Computed values

monoclinic Li2Ni3TeO8 in C2/m was studied in HSE06, where its largest sphere-integrated Ni moment magnitude equals 1.69 Bohr magnetons and its largest sphere-integrated O moment magnitude equals 0.13 Bohr magnetons.